First-principles data

Q: What does DFT (LDA) give for NbTa2C3 [P-6m2, no. 187] (remark: doubtful: it includes the strain energy of another functional's geometry)?
A: The formation energy is -0.2 eV per atom.

Task: estimate the DFT-PBEsol result for ordered MgGe0.5Si0.5N2 [Pc, no. 7] (remark: doubtful: it includes the strain energy of another functional's geometry).
Answer: formation energy -1.0 eV per atom

Q: What does DFT-r2SCAN give for CuW [R-3m, no. 166] (remark: doubtful: it includes the strain energy of another functional's geometry)?
A: The formation energy is 0.5 eV per atom.

Q: What does DFT (LDA) give for LiAsI4 [C2/m, no. 12]?
A: The formation energy is -0.9 eV per atom.

Q: What does PBE+D3(BJ) give for Al3B5As8 [Pm, no. 6] (remark: doubtful: it includes the strain energy of another functional's geometry)?
A: The formation energy is 0.2 eV per atom.

Task: estimate the MACE-MPA-0 (machine-learned potential) result for GaCu3O3 [R32, no. 155].
Answer: formation energy -0.6 eV per atom

Q: What does revTPSS give for Ge5Si9 [R3m] (remark: doubtful: it includes the strain energy of another functional's geometry)?
A: The formation energy is 0.0 eV per atom.

Task: estimate the DFT-PBEsol result for ordered Ga0.5Al0.5Sb [Ima2, no. 46].
Answer: formation energy -0.1 eV per atom

Task: estimate the DFT-PBEsol result for ordered AlP0.25As0.5Sb0.25 [P3m1, no. 156].
Answer: formation energy -0.3 eV per atom

Q: What does PBEsol+D3 give for CdHgZnTe3 [P3m1] (remark: doubtful: it includes the strain energy of another functional's geometry)?
A: The formation energy is -0.2 eV per atom.

Q: What does PET-MAD-S 1.6 (machine-learned potential) give for NbCu3Se2S2 [Cmm2, no. 35]?
A: The formation energy is -0.7 eV per atom.

Q: What does DFT-PBEsol give for Al2ScGaO6 [Pmma, no. 51] (Pmma chemical order, 33% hetero-pairs)?
A: The formation energy is -2.8 eV per atom.

Task: estimate the PET-OMat-S (machine-learned potential) result for Al6N5P [Cm, no. 8].
Answer: formation energy -1.1 eV per atom

Task: estimate the DFT-PBE result for Mn9LaSi4 [I4/mcm, no. 140].
Answer: formation energy -0.4 eV per atom

Task: estimate the DFT-PBEsol result for PbSi6C [P1, no. 1].
Answer: formation energy 0.3 eV per atom

Task: estimate the BLYP result for calcite-type FeBO3 [R-3c, no. 167] (remark: doubtful: it includes the strain energy of another functional's geometry).
Answer: formation energy -1.9 eV per atom

Q: What does DFT-PBE give for ordered Hf0.5Ti0.5TaSi2 [Pmm2, no. 25]?
A: The formation energy is -0.3 eV per atom.

Q: What does SevenNet-l3i5 (machine-learned potential) give for PdNiGaAg [Cm]?
A: The formation energy is -0.1 eV per atom.

Task: estimate the DFT-PBEsol result for ZrHf2SiO8 [Pmm2, no. 25].
Answer: formation energy -3.0 eV per atom

Q: What does SevenNet-0 (machine-learned potential) give for ordered Cs0.5Rb0.5SnBr3 [P4/mmm, no. 123]?
A: The formation energy is -1.3 eV per atom.

Q: What does RPBE give for ZnAgMn6N2 [P4/mmm, no. 123] (remark: doubtful: it includes the strain energy of another functional's geometry)?
A: The formation energy is -0.1 eV per atom.

Q: What does LAK give for InB5As2Sb4 [P3m1, no. 156] (remark: doubtful: it includes the strain energy of another functional's geometry)?
A: The formation energy is 0.3 eV per atom.

Task: estimate the PET-MAD-S 1.6 (machine-learned potential) result for ordered InAs0.5Sb0.5 [P-4m2, no. 115].
Answer: formation energy -0.3 eV per atom

Task: estimate the MACE-MPA-0 (machine-learned potential) result for YAuO2 [P3m1, no. 156] (remark: doubtful).
Answer: formation energy -1.8 eV per atom